Simulation summary

Formula  Space group  System  Functional  Remark  Result
Ga₄Zn₂Y₃  #12  point defect Cd_Ga (next to 2 Ga and 1 Zn), 1 in 12  HSE06  -  density of states within about 0.4 eV of the Fermi energy 0.382 states/eV per atom
GaMg₂Ba₂  #15  neutral point defect Gaᵢ, 40-atom cell  r²SCAN  -  density of states within about 0.4 eV of the Fermi energy 0.607 states/eV per atom
AuTa₄C₃  #194  point defect B_C (site 2 of 2), 16.7% B  PBEsol  -  density of states within about 0.4 eV of the Fermi energy 0.397 states/eV per atom
Pd₉SrBa₂  #12  -  MS-B86bl  -  density of states within about 0.4 eV of the Fermi energy 0.663 states/eV per atom
PdPt₂Co₅  #139  point defect Ru_Co (next to 6 Co, 2 Pd and 4 Pt), 1 in 20  r2SCAN+rVV10  -  density of states within about 0.4 eV of the Fermi energy 0.816 states/eV per atom; spin polarization P close to the Fermi level -62.64 %; max. atomic spin moment ms 2.196 Bohr magnetons
ZrY₅Sb₆  #12  neutral point defect V_Y (site 2 of 3), 36-atom cell  r²SCAN  -  density of states within about 0.4 eV of the Fermi energy 0.206 states/eV per atom
W₂VB₂  #127  point defect C_B, 1 in 12  r2SCAN+SOC  -  density of states within about 0.4 eV of the Fermi energy 0.435 states/eV per atom
Ga2Sn2Bi  I4/mmm  neutral Bi vacancy, 25-atom cell  mBEEF  -  density of states within about 0.4 eV of the Fermi energy 0.488 states/eV per atom
NiAs-type AlP  -  point defect Se_Al, 1 in 18  r2SCAN+D4  -  density of states within about 0.4 eV of the Fermi energy 0.087 states/eV per atom
YAsTe  #129  neutral point defect V_As, 48-atom cell  vdW-DF3-opt2  -  density of states within about 0.4 eV of the Fermi energy 0.356 states/eV per atom
Mo₆NbTaTi  #42  -  HSE06  -  density of states within about 0.4 eV of the Fermi energy 0.575 states/eV per atom
Zn₃Hf₃N  #227  point defect La_Hf, 1 in 12  HSE06  -  density of states within about 0.4 eV of the Fermi energy 0.476 states/eV per atom
VTi₃HfN₅  #8  neutral point defect v_Ti (site 3 of 3), 30-atom cell  PBEsol  -  density of states within about 0.4 eV of the Fermi energy 0.393 states/eV per atom; spin polarization P close to the Fermi level 4.05 %; net magnetic moment of the simulation cell (spin only) 0.708 Bohr magnetons; max. atomic spin moment ms 0.311 Bohr magnetons
IrCoGa2  Fm-3m  neutral Ir-on-Co antisite, 32-atom cell  r²SCAN  -  density of states within about 0.4 eV of the Fermi energy 0.373 states/eV per atom; spin polarization P close to the Fermi level 24.49 %; max. atomic spin moment ms 1.314 Bohr magnetons
Sr2IrZn7  P-4m2  neutral Zn vacancy (site 3 of 5), 30-atom cell  vdW-DF  -  density of states within about 0.4 eV of the Fermi energy 0.484 states/eV per atom
Sn₄S₃SeTe₄  #156  neutral point defect V_Sn (site 1 of 4), 36-atom cell  LDA  -  density of states within about 0.4 eV of the Fermi energy 0.311 states/eV per atom
CuIr₄  #87  -  r2SCAN+rVV10  -  density of states within about 0.4 eV of the Fermi energy 0.881 states/eV per atom
Ga₂CuSc₂  #12  -  LDA  -  density of states within about 0.4 eV of the Fermi energy 0.727 states/eV per atom
TaTi₂Si₆  #21  -  r2SCAN+D3(BJ)  -  density of states within about 0.4 eV of the Fermi energy 0.282 states/eV per atom
Ta₄WCrZr₂C₈  #2  -  PBEsol  doubtful: it relaxed to a cell whose proportions differ from the given one's by over 8%  density of states within about 0.4 eV of the Fermi energy 0.350 states/eV per atom; spin polarization P close to the Fermi level 1.68 %; frequency of the highest optical mode at Γ in the computed cell 710.5 1/cm; max. atomic spin moment ms 1.750 Bohr magnetons; alloy formation enthalpy from the C2/m parent compounds ZrCrTa₂C₄ and ZrWTa₂C₄ -4.244 meV per atom
Sn2Pt3S2Se8  P3m1  Br substituting for S (next to 3 Pt), 1 in 6  HSE12  doubtful: a missing or small moment may come from starting with too little spin, or none  density of states within about 0.4 eV of the Fermi energy 0.148 states/eV per atom
In₄SSe₂Te₃  #8  point defect Bi_Te (site 1 of 3), 1 in 9  r2SCAN+D3(BJ)  -  density of states within about 0.4 eV of the Fermi energy 0.240 states/eV per atom
Ni₂PtCo₃  #141  -  r²SCAN  -  density of states within about 0.4 eV of the Fermi energy 0.809 states/eV per atom; spin polarization P close to the Fermi level -68.50 %; Hill shear modulus 108.0 GPa; Young's modulus (Voigt–Reuss–Hill average) 279.0 GPa; C11 313.4 GPa; C12 149.9 GPa
MnIn  P4/mmm  -  r²SCAN  -  density of states within about 0.4 eV of the Fermi energy 0.594 states/eV per atom; spin polarization P close to the Fermi level -43.81 %; max. atomic spin moment ms 3.980 Bohr magnetons